Crystal	Space group	Case	Method	Result
InGa3N4	R3m	-	r²SCAN	volume 12 Å³ per atom
K3Mg2F7	I4/mmm, tetragonal	-2% biaxial strain in the (001) plane	r²SCAN	strain normal to the (001) plane 1.228 %
Hg4LaZn	Pmma	-	r²SCAN	calculated band gap 0.0 eV
CoNi2Pt3Al6	Pm, monoclinic	-	r²SCAN	formation energy -0.8 eV per atom